gaseous InH2(NH2), name: amidodihydridoindium by binary-encounter-Bethe (BEB) theory on G0W0 levels//ωB97X-D3(BJ) (remark: not checked against measurements) → σ_ion (total, electron impact, 10 eV) 0.0882 Å², σ_ion (total, electron impact, 12 eV) 0.568 Å², σ_ion (total, electron impact, 15 eV) 1.63 Å², σ_ion (total, electron impact, 20 eV) 3.40 Å², σ_ion (total, electron impact, 30 eV) 5.74 Å², σ_ion (total, electron impact, 50 eV) 7.76 Å²
gaseous AsHF, name: fluorohydridoarsenic by binary-encounter-Bethe (BEB) theory on G0W0 levels//ωB97X-D3(BJ) (remark: not checked against measurements) → σ_ion (total, electron impact, 10 eV) 0.0603 Å², σ_ion (total, electron impact, 12 eV) 0.287 Å², σ_ion (total, electron impact, 15 eV) 0.832 Å², σ_ion (total, electron impact, 20 eV) 1.93 Å², σ_ion (total, electron impact, 30 eV) 3.57 Å², σ_ion (total, electron impact, 50 eV) 4.88 Å²